With DFT (PBEsol), we obtain for Ni2GeSi (P2_1) a formation enthalpy of -0.33 eV/atom. With DFT (r2SCAN), we obtain for Rh3MoTi4 (P4/mmm) a formation enthalpy of -0.69 eV/atom. With r2SCAN+D3(BJ), we obtain for C10H10Cl2CdN6O2 (P-1) a formation enthalpy of -0.33 eV/atom. With RPA@r2SCAN, we obtain for CrMoTa2N4 (P-6m2) a formation enthalpy of -0.67 eV/atom. With DFT (LDA), we obtain for AlNaSe2 (P-3m1) a formation enthalpy of -1.04 eV/atom. Calculations on SnGe5 (P2_1/m) with DFT (r2SCAN) yield a formation enthalpy of 0.04 eV/atom. With DFT (LDA), we obtain for Al3Ni2PtCo2 (Pmm2) (remark: doubtful: it includes the strain energy of another functional's geometry) a formation enthalpy of -0.54 eV/atom. Calculations on BAl6P6Sb (R3m) with MACE-MPA-0 (machine-learned potential) yield a formation enthalpy of -0.35 eV/atom. With PET-MAD-S 1.6 (machine-learned potential), we obtain for PbCdAgCuSe2Te2 (P1) a formation enthalpy of -0.30 eV/atom. Calculations on RuNb3 (Pm-3n) with RPA@r2SCAN yield a formation enthalpy of -0.21 eV/atom. Calculations on SnAuBa (Pnma) with DFT (PBEsol) yield a formation enthalpy of -0.73 eV/atom. With PET-OMat-S+D3(BJ) (machine-learned potential), we obtain for C12H12Cl4N2Ni (P-1) a formation enthalpy of -0.26 eV/atom.